First-principles data

When BaHfTe$_{3}$ (Pnma, orthorhombic) is calculated with the study of doping limits (r2SCAN+rVV10, against HSE06's band edges), the p-type pinning level E$_{pin}$ − E$_{VBM}$ is -0.85 eV and the E$_{C}$ − E$_{F}$ at the n-type doping limit is -0.78 eV. When In$_{3}$AlO$_{6}$ (R3, rhombohedral) is calculated with the study of doping limits (r2SCAN, against HSE06's band edges), the p-type pinning level E$_{pin}$ − E$_{VBM}$ is 1.14 eV and the E$_{C}$ − E$_{F}$ at the n-type doping limit is -1.10 eV. When ThZr$_{2}$N$_{4}$ (Pnma, orthorhombic) is calculated with the study of doping limits (r2SCAN, against HSE06's band edges), the p-type pinning level E$_{pin}$ − E$_{VBM}$ is 0.52 eV and the E$_{C}$ − E$_{F}$ at the n-type doping limit is -0.34 eV. When RbTbS$_{2}$ (R$\bar{3}$m, rhombohedral) is calculated with the study of doping limits (r2SCAN, against HSE06's band edges), the p-type pinning level E$_{pin}$ − E$_{VBM}$ is -0.05 eV and the E$_{C}$ − E$_{F}$ at the n-type doping limit is -0.79 eV. When cubic K$_{2}$Sn$_{2}$O$_{3}$ is calculated with the study of doping limits (r2SCAN+rVV10, against HSE06's band edges), the p-type pinning level E$_{pin}$ − E$_{VBM}$ is -1.19 eV and the E$_{C}$ − E$_{F}$ at the n-type doping limit is 0.12 eV. When Zn$_{2}$InSbN$_{4}$ (Pmn2$_{1}$, orthorhombic) is calculated with the study of doping limits (r2SCAN+rVV10, against HSE06's band edges), the p-type pinning level E$_{pin}$ − E$_{VBM}$ is 0.89 eV and the E$_{C}$ − E$_{F}$ at the n-type doping limit is -0.40 eV. We ran the study of doping limits (r2SCAN+rVV10, against HSE06's band edges) on WTeSe (R3m, rhombohedral) and found that its p-type pinning level E$_{pin}$ − E$_{VBM}$ is -1.42 eV and its E$_{C}$ − E$_{F}$ at the n-type doping limit is -0.69 eV. When InSe (P$\bar{3}$m1, trigonal) is calculated with the study of doping limits (r2SCAN+rVV10, against HSE06's band edges), the p-type pinning level E$_{pin}$ − E$_{VBM}$ is -0.50 eV. When W$_{4}$As$_{3}$S$_{8}$ (P$\bar{3}$, trigonal) is calculated with the study of doping limits (r2SCAN+rVV10, against HSE06's band edges), the p-type pinning level E$_{pin}$ − E$_{VBM}$ is -1.75 eV and the E$_{C}$ − E$_{F}$ at the n-type doping limit is -0.36 eV. We ran the study of doping limits (r2SCAN, against HSE06's band edges) on Ca$_{3}$In$_{2}$P$_{4}$ (Pnnm, orthorhombic) and found that its p-type pinning level E$_{pin}$ − E$_{VBM}$ is -0.36 eV and its E$_{C}$ − E$_{F}$ at the n-type doping limit is 0.00 eV. We ran the study of doping limits (r2SCAN, against HSE06's band edges) on Zn$_{2}$PdO$_{4}$ (P4$_{1}$22, tetragonal) and found that its p-type pinning level E$_{pin}$ − E$_{VBM}$ is 1.32 eV and its E$_{C}$ − E$_{F}$ at the n-type doping limit is 0.33 eV. When CuAlSiSe$_{4}$ (I$\bar{4}$, tetragonal) is calculated with the study of doping limits (r2SCAN, against HSE06's band edges), the p-type pinning level E$_{pin}$ − E$_{VBM}$ is 0.37 eV, the E$_{C}$ − E$_{F}$ at the n-type doping limit is 1.52 eV and the lower of the two doping limits, each measured into the gap from its band edge is 0.37 eV.